Q: What does r2SCAN on r2SCAN+rVV10 geometries give for a substrate-free ZrO2 film 6 cation layers thick, cut parallel to the (001) plane of the monoclinic P21/c crystal (2 × 1 lateral supercell, no passivation, Ta_Zr ×1 and N_O ×1 per 54 Å² cell, dopants in the second cation plane) (remark: the same calculation in r2SCAN+rVV10 missed its lab check)?
A: The segregation energy relative to the film centre, negative if favourable is -0.226 eV per Ta.